Calculated properties

Task: estimate the r2SCAN+rVV10 result for a rutile ruthenium dioxide (110)/tetragonal yttrium disilicide (001) stack.
Answer: interfacial work of separation 3.19 J m-2, minimum atom–atom distance between film and substrate 1.73 Å and contact potential difference 0.958 eV

Q: What does r2SCAN+rVV10 give for a hexagonal ZrNi3(10-10)/cubic lead selenide (100) stack, lattice match 3 (remark: this method failed a lab check: work of separation)?
A: The interfacial work of separation is 2.02 J m-2.